## AlGaTe<sub>3</sub> (space group No. 25), 2/2 superlattice
HSE results
mean distance from Ga to its 4 nearest neighbours: 2.646 Å

## BaAu<sub>2</sub>AlGa (space group No. 11), 2/2 superlattice
r²SCAN results
mean distance from Ga to its 4 nearest neighbours: 2.665 Å
mean distance from Al to its 4 nearest neighbours: 2.636 Å